Computed values

rhombohedral LaHCl2 (R3m, No. 160) / PBEsol+D3 (remark: without LO-TO splitting) / top zone-centre optical mode: 1145 cm⁻¹